Computed values

* SnBiSe (space group P3m1), sheet, 1 layer: r²SCAN+rVV10 formation energy -0.14 eV/atom
* MgTi (space group P4/nmm), (101) face, 16.4 Å slab: r2SCAN meta-GGA mean distance to the nearest neighbour 2.812 Å, distance between the film's outermost nuclei 15.18 Å, shortest distance between two atoms 2.652 Å